Simulation summary

Calculations on GaCo5Mn4 [P4/mmm] with DFT-r2SCAN yield a shear modulus of elasticity of 112 GPa and a Young's modulus (Y) of 280 GPa.

Calculations on AuLa2Sb4 [P-4m2] with DFT-PBEsol yield a shear modulus of elasticity of 31 GPa and a Young's modulus (Y) of 81 GPa.

Calculations on AgLa2CsSe4 [R3m] with r²SCAN+rVV10 yield a shear modulus of elasticity of 9 GPa and a Young's modulus (Y) of 26 GPa.

Calculations on Hf2Si2TeSe [P4mm] with r²SCAN+rVV10 yield a shear modulus of elasticity of 56 GPa and a Young's modulus (Y) of 130 GPa.

Calculations on MnLa3Si5 [Fdd2] with DFT-r2SCAN yield a shear modulus of elasticity of 55 GPa and a Young's modulus (Y) of 135 GPa.

Calculations on In4Ti9C6 [P63/mmc] with DFT-r2SCAN yield a shear modulus of elasticity of 100 GPa and a Young's modulus (Y) of 246 GPa.

Calculations on CuN2O6 [P-1] with r²SCAN+U+rVV10 yield a shear modulus of elasticity of 7 GPa and a Young's modulus (Y) of 18 GPa.

With DFT-r2SCAN, we obtain for GdBiV5O18P [P1] a shear modulus of elasticity of 18 GPa and a Young's modulus (Y) of 44 GPa.

With DFT-r2SCAN, we obtain for TiHfBC [Cmcm] a shear modulus of elasticity of 187 GPa and a Young's modulus (Y) of 441 GPa.

Calculations on CsCoGa4Sb2 [P4/mmm] with DFT-r2SCAN yield a shear modulus of elasticity of 19 GPa and a Young's modulus (Y) of 49 GPa.

With DFT-r2SCAN, we obtain for GaHf4C3 [R-3m] a shear modulus of elasticity of 137 GPa and a Young's modulus (Y) of 328 GPa.

Calculations on K2Ba2ZrTiTa2O12 [R-3m] with DFT-r2SCAN yield a shear modulus of elasticity of 112 GPa and a Young's modulus (Y) of 278 GPa.

Calculations on Re3Ta5Sc6N16 [Amm2] with DFT-PBEsol yield a shear modulus of elasticity of 187 GPa and a Young's modulus (Y) of 457 GPa.

Calculations on V2MgN3 [Cm] with DFT-r2SCAN yield a shear modulus of elasticity of 187 GPa and a Young's modulus (Y) of 443 GPa.

Calculations on Zr2Hf4Rb2C3O6 [P21/c] with DFT-r2SCAN yield a shear modulus of elasticity of 50 GPa and a Young's modulus (Y) of 130 GPa.

Calculations on Ir3Co2 [C2/m] with DFT-r2SCAN yield a shear modulus of elasticity of 145 GPa and a Young's modulus (Y) of 370 GPa.